{"compound": "SrEu4Ag5", "space_group": "No. 123", "method": "DFT (PBEsol)", "elastic constant C33 [GPa]": 57.51, "elastic constant C44 [GPa]": 23.38, "max. atomic spin moment m_s [μ_B]": 6.868, "isotropic Poisson ratio (VRH)": 0.306, "longitudinal acoustic velocity (polycrystalline average) [km/s]": 2.903, "transverse sound velocity v_t of the polycrystalline aggregate [km/s]": 1.536}